(101̄1) V₄C₃ surface in #166, 10.0 Å thick layer; r²SCAN+D3(BJ)-ATM; surface energy γ: 3.89 J m⁻²
(010) Rb₂LiVS₄ surface in #70, 16.3 Å thick layer; CHGNet 0.3.0+D3(BJ) (machine-learned potential); surface energy γ: 0.28 J m⁻²
(110) HfAlC₂ surface in #123, 11.3 Å thick layer; r2SCAN; surface energy γ: 1.33 J m⁻²
(100) TiNb₄ surface in #12, 6.7 Å thick layer; PET-MAD-S 1.6 (machine-learned potential); surface energy γ: 2.60 J m⁻²
(010) Sn₅HgSe₆ surface in #12, 18.8 Å thick layer; r2SCAN (remark: doubtful: it includes the strain energy of another functional's geometry); surface energy γ: 0.28 J m⁻²
(110) Hf₃Co₂Cu surface in #123, 4.4 Å thick layer; PET-OMat-S (machine-learned potential); surface energy γ: 1.38 J m⁻²
(001) ZrCoGe surface in #62, 3.6 Å thick layer; r2SCAN; surface energy γ: 2.24 J m⁻²
Ag8Cu in P-31m, (0001) surface, 20.8 Å film; LDA (remark: doubtful: it includes the strain energy of another functional's geometry); surface energy γ: 1.11 J m⁻²
(101) SrRuGa surface in #129, 3.8 Å thick layer; HSE06 (remark: doubtful: it includes the strain energy of another functional's geometry); surface energy γ: 1.07 J m⁻²
(101) NbIr₄Al₅ surface in #123, 8.7 Å thick layer; r²SCAN+SOC (remark: doubtful: it includes the strain energy of another functional's geometry); surface energy γ: 2.75 J m⁻²
Cd2ZnSeTe2 in Cmc21, (100) surface, 6.6 Å film; PET-OMAD-S (machine-learned potential); surface energy γ: 0.28 J m⁻²
(100) ordered MgS₀.₅Se₀.₅ surface in #59, 3.8 Å thick layer; LDA (remark: doubtful: it includes the strain energy of another functional's geometry); surface energy γ: 0.88 J m⁻²
(101̄0) Ag₅Cu₄ surface in #157, 4.1 Å thick layer; r2SCAN; surface energy γ: 1.21 J m⁻²
(112̄0) La₂CoSi surface in #160, 6.1 Å thick layer; LDA (remark: doubtful: it includes the strain energy of another functional's geometry); surface energy γ: 1.13 J m⁻²
(010) BaZnGa surface in #62, 7.3 Å thick layer; PET-MAD-S 1.6 (machine-learned potential); surface energy γ: 0.64 J m⁻²
Ru in R-3m, (0001) surface, 17.1 Å film; PBEsol; surface energy γ: 2.86 J m⁻²